Simulation summary

1. bare amorphous InGaZnO4, surface Zn atom (bonded to 3 O, and to Cl of the adsorbate; 1.7 Å below the adsorbate-free surface's top heavy atom) beside intact adsorbed GaCl3, coverage 0.86 per nm²: r²SCAN ΔSCF on r²SCAN+rVV10 geometries (remark: its lab check passed, but had no case like this; one small patch, and a learned potential made the glass; partly dissociated, with a bond stretched by over 18%; its calibration, in a metal, may not carry over) Zn 2p3/2 XPS peak position on a binding-energy scale zeroed at the adsorbate-free surface's vacuum level and calibrated with one measured line 1027.57 eV
2. clean wurtzite ZnO(10-10), surface Zn atom (bonded to 3 O, and to Cl of the adsorbate; level with the adsorbate-free surface's top heavy atom; one of 2 alike) beside the adsorbed product of the step MoO2Cl2 → MoO2Cl* + Cl*, surface concentration Γ = 0.75 nm⁻²: HSE06 ΔSCF on r²SCAN+rVV10 geometries (remark: its lab check passed, but had no case like this; its calibration, in a metal, may not carry over; the product may have lower forms) Zn 2p3/2 XPS peak position on a binding-energy scale zeroed at the adsorbate-free surface's vacuum level and calibrated with one measured line 1027.07 eV